Simulation summary

- Ga3NPSb (P3m1), (11-20) surface, 3.7 Å film: DFT-HSE06 (remark: doubtful: it includes the strain energy of another functional's geometry) surface energy σ 0.07 J/m^2
- (001)-oriented Zr2In surface (C2/m, no. 12), 13.8 Å thick film: DFT-r2SCAN surface energy σ 1.52 J/m^2
- (101)-oriented Rb2TiCl4Br2 surface (I4/mmm, no. 139), 11.7 Å thick film: DFT-HSE06 average nearest-neighbor distance 2.632 Å, geometric slab thickness excluding atomic radii 9.170 Å, minimum distance between any two atoms 2.317 Å
- (010)-oriented arsenopyrite-type FeAsTe surface, 9.1 Å thick film: DFT (LDA) (remark: doubtful: it includes the strain energy of another functional's geometry) surface energy σ 1.49 J/m^2
- Mn4Ir3PtSn4 (P-43m, no. 215): DFT-r2SCAN (remark: not the ground state) net spin moment 1.29 μ_B/atom
- α-Ti3AlC2, substitutional Au impurity at the Al site (Au(Al)), 25% Au doping: optPBE-vdW electronic DOS in a window of about ±0.4 eV centered on the Fermi energy 0.397 states/eV per atom
- (110)-oriented AuSn surface (P4/mmm, no. 123), 19.5 Å thick film: DFT-r2SCAN electronic DOS in a window of about ±0.2 eV centered on the Fermi energy 0.388 states/eV per atom
- CuAgMnSiS4 (I-4, no. 82): DFT-PBEsol ν_VRH 0.371, speed of sound (longitudinal, polycrystalline) 5.124 km s⁻¹, transverse elastic wave velocity in the polycrystal 2.322 km s⁻¹, Debye temperature (elastic) 291.7 K
- V3Mo2Pd (P4/mmm, no. 123), substitutional Ti impurity at the vanadium site (Ti(V)) (next to 4 Mo, 4 Pd and 6 V), 1 out of 12: DFT-r2SCAN lattice constant a 3.084 Å, unit cell dimension c 9.109 Å, avg. dopant–NN distance (14 neighbors) 2.863 Å, per-atom volume change ΔV/V0 0.726 %
- Nb3WC4 (R-3m, no. 166): DFT-r2SCAN electronic DOS in a window of about ±0.2 eV centered on the Fermi energy 0.356 states/eV per atom
- Rh4Co (I4/mmm): DFT-PBEsol lattice constant a 2.653 Å, unit cell dimension c 18.37 Å, density 12.09 g/cc, average nearest-neighbor distance 2.593 Å, average distance from Co to its 12 nearest neighbors 2.587 Å
- CuAl2O4 spinel, neutral missing Cu atom (V(Cu)), supercell of 28 atoms: DFT-HSE06 total spin moment per cell 5 Bohr magnetons, maximum spin magnetic moment on a single atom 0.851 Bohr magnetons
- MgPt2Si2 (C2/m): MACE-MPA-0 (machine-learned potential) enthalpy of formation -0.70 eV per atom
- wurtzite-derived ZnSiN2, substitutional Pt impurity at the Zn site (Pt(Zn)), 1 out of 8: DFT-HSE06 computed largest eigenvalue gap in the neighborhood of the Fermi level 1.702 eV, computed occupied-unoccupied gap 1.702 eV, total spin moment per cell 2 Bohr magnetons, maximum spin magnetic moment on a single atom 1.010 Bohr magnetons
- Ti2WSi2 (P4/mbm, no. 127), neutral missing W atom (V(W)), supercell of 30 atoms: HISS electronic DOS in a window of about ±0.4 eV centered on the Fermi energy 0.329 states/eV per atom
- Sb2Se2Te (R3m, no. 160), substitutional As impurity at the Sb site (As(Sb)) (next to 3 Se and 3 Te), 1 out of 14: PET-MAD-S 1.6+D3(BJ) (machine-learned potential) substitution energy 0.41 eV
- Ti3FeRu5Si3 (Imm2, no. 44): r2SCAN+rVV10 (remark: doubtful: the gap is so narrow that the bands may be inverted) hole conductivity effective mass (directional harmonic mean) 0.240 m_0
- Zr3Ni4Si2 (P-62m), (10-10) surface, 10.9 Å film: r2SCAN+rVV10 surface energy σ 2.51 J/m^2
- BaZnTiSe4, (100) thin film, slab thickness of about 12 Å, surface indexed in the ordered cell: DFT-HSE06 computed minimum vertical band gap 2.830 eV
- CuBC4N4 (P-43m, no. 215), substitutional Cd impurity at the Cu site (Cd(Cu)), 1 out of 4: DFT-PBEsol total spin moment per cell 1 Bohr magnetons, maximum spin magnetic moment on a single atom 0.024 Bohr magnetons
- (100)-oriented CePtSi surface (I4_1md, no. 109), 10.2 Å thick film: GAM electronic DOS in a window of about ±0.2 eV centered on the Fermi energy 4.458 states/eV per atom
- BaScCuSe3 (P2_1/m, no. 11): HSEsol computed minimum vertical band gap 1.270 eV
- calcium titanate-type MgAl2O4, substitutional Rh impurity at the Al site (Rh(Al)), 1 out of 12: HISS computed largest eigenvalue gap in the neighborhood of the Fermi level 5.526 eV, computed occupied-unoccupied gap 5.526 eV
- (010)-oriented Na2PtS2 surface (Immm, no. 71), 9.9 Å thick film: r2SCAN+D3(BJ)-ATM E_vac − E_VBM 4.90 eV